{"formula": "a free-standing (110) film of 8 cation layers cut from polar orthorhombic (Pca21) HfO2", "case": "polar axis c, with 1 × (O replaced by 2 Cl) on each face per 36 Å² cell", "xc": "r²SCAN+rVV10", "remark": "not checked against measurements", "effective coordination number (ECoN) of cation layer 1, counted from the surface (average of the two surfaces)": 5.8, "effective coordination number (ECoN) of cation layer 2, counted from the surface (average of the two surfaces)": 6.3, "effective coordination number (ECoN) of cation layer 3, counted from the surface (average of the two surfaces)": 6.8, "effective coordination number (ECoN) of cation layer 4, counted from the surface (average of the two surfaces)": 6.8}
{"formula": "free-standing (101) slab of polar orthorhombic (Pca21) Hf0.5Zr0.5O2 with 6 cation layers", "case": "polar axis along c, alternating Hf and Zr planes, clean surfaces", "xc": "r²SCAN+rVV10", "remark": "not checked against measurements", "CN_eff (cation layer 1 from the polarization's positive face)": 4.6, "CN_eff (cation layer 2 from the polarization's positive face)": 5.8, "CN_eff (cation layer 3 from the polarization's positive face)": 6.1, "CN_eff (cation layer 4 from the polarization's positive face)": 6.0, "CN_eff (cation layer 5 from the polarization's positive face)": 6.0, "CN_eff (cation layer 6 from the polarization's positive face)": 4.7}
{"formula": "unsupported (-101) nanosheet comprising 8 cationic layers of m-ZrO2 (P21/c)", "case": "clean film held at +1.5% biaxial lattice strain", "xc": "r²SCAN+rVV10", "remark": "not checked against measurements", "effective coordination number (ECoN) of cation layer 1, counted from the surface (average of the two surfaces)": 4.8, "effective coordination number (ECoN) of cation layer 2, counted from the surface (average of the two surfaces)": 6.7, "effective coordination number (ECoN) of cation layer 3, counted from the surface (average of the two surfaces)": 7.0, "effective coordination number (ECoN) of cation layer 4, counted from the surface (average of the two surfaces)": 6.7}